First-principles data

## NaCaMn2(HPO4)2(PO4) in C2/c
HSE06 results
largest absolute integrated magnetization in any Mn atomic sphere: 4.28 μ_B

## BaVO3 in Pm-3m
HSE06 results
largest absolute integrated magnetization in any V atomic sphere: 0.83 μ_B